DFT results

DFT-r2SCAN run on SnZnAg₂S₄ (I4̄2m, no. 121), Nb(Sn) defect, sublattice concentration 1/4 finished: calculated widest gap in the density of states around E_F = 0.569 eV, calculated occupied-unoccupied gap = 0.000 eV